DFT results

The reaction O-[C6H12BO2]* + MoO2Cl2 → O-MoOCl2(O[C6H12BO2])* at a full inhibitor layer of pinacolborane (bound by HBpin + H* → BC6H12O2* + H2; 2.8 per nm²), less one molecule per cell, on amorphous SiO₂ with 4.1×10¹⁴ OH/cm² (1.45 nm² slab cell, gas phase at 10 Pa) was studied in transition-state theory on HSE06-D3(BJ)//r2SCAN+rVV10 (remark: not checked against measurements; one patch of a glass that a learned potential made; the slab has a lower form; with estimated vibrations), where its log10 of the first-order rate constant for reaction of the adsorbed species, in s⁻¹, at 400 °C equals -0.4.